Computed values

bare amorphous Al2O3, surface Al atom (bonded to 5 O, and to N of the adsorbate; 0.9 Å below the adsorbate-free surface's top heavy atom) beside reacted SiMe3(NMe2) (split into C4H12NSi (on Al and O) and CH3 (on Al)), coverage 0.90 per nm² by r2SCAN ΔSCF on r2SCAN+rVV10 geometries (remark: its lab check passed, but had no case like this; one small patch, and a learned potential made the glass; other products may be lower) → core-level Al 2p3/2 binding-energy shift (relative to the substrate's own line) 0.22 eV, initial-state part of the Al 2p3/2 shift (relative to the substrate's own line) 0.26 eV, final-state (screening) part of the Al 2p3/2 shift (relative to the substrate's own line) -0.04 eV